DFT results

H-terminated Si(111) with one H per top-layer Si atom, etch step (*Si)3SiBr + Br(g) → (*Si)2SiBr2 + *Si• (Br• breaking the Si-Si back bond), 1.15 nm² cell; r2SCAN+rVV10 (remark: this method missed its lab check on barriers; a barrierless path may exist; its electronic state is in doubt; semilocal DFT tends to lower or remove radicals' barriers; the etchant has already bound at the start; the saddle covers only part of the step; the saddle may be that of another motion); E_a,rev 0.11 eV